Calculated properties

C (Fd-3m), Ag_C defect, charge -1, spin 1, about C3v symmetry, nucleus: C with 4 C at 1.47 to 1.56 Å, 2.64 Å from the atom with the most spin, mean of 3 alike by PBEsol on HSE06 geometries → isotropic ¹³C hyperfine coupling constant -5.69 MHz, ¹³C anisotropic hyperfine parameter b (A∥ = a + 2b) 0.45 MHz, local spin population from Voronoi analysis 0.000 electrons
4H-SiC (P63mc), P on Si's site next to Ti on Si's site, 4H polytype, charge 0, spin 1/2, on the quasi-cubic site of Si and the quasi-cubic site of Si, about C1 symmetry, nucleus: C with 3 Si at 1.84 to 1.85 Å and 1 Ti at 2.11 Å, 2.11 Å from the atom with the most spin by DD-PBE0 on HSE06 geometries → isotropic ¹³C hyperfine coupling constant -12.9 MHz, ¹³C anisotropic hyperfine parameter b (A∥ = a + 2b) -0.78 MHz, local spin population from Voronoi analysis 0.015 electrons